Simulation summary

NiO(100), starting from the clean surface, with 2.9 O per nm² each exchanged for 2 Cl, reaction O(surface) + Cl2(g) → 2 Cl(surface) + 1/2 O2(g), 1.38 nm² cell by r²SCAN+rVV10 (remark: not checked against measurements; a rebuilt layer, which a real surface needn't reach) => mean reaction energy (from zero up to this coverage) -0.95 eV
initially bare monoclinic ZrO2 (-111) surface at a HF coverage of 10.5 nm⁻², reaction HF(g) → HF(surface, split or whole), 1.33 nm² cell by HSE06//r²SCAN+rVV10 (remark: not checked against measurements; a rebuilt layer, which a real surface needn't reach) => mean reaction energy (from zero up to this coverage) -1.28 eV, mean reaction energy (from 6.8 per nm² up to this coverage) -0.71 eV
initially bare Si(100), with buckled dimers (p(2×2)), after adsorbing 6.8 Cl per nm², reaction HCl(g) → Cl(surface) + 1/2 H2(g), 1.18 nm² cell by rev-vdW-DF2//r²SCAN+rVV10 (remark: r2SCAN+rVV10 missed its lab check on metals) => mean reaction energy (from zero up to this coverage) -1.75 eV
diamond(100)(2×1) + 1.0 O/nm², adsorbed on the bare symmetric-dimer surface, reaction O(g) → O(surface), 1.01 nm² cell by r²SCAN+rVV10 (remark: this method missed its lab check on metals; r2SCAN+rVV10's magnetism here may be an artefact) => mean reaction energy (from zero up to this coverage) -5.10 eV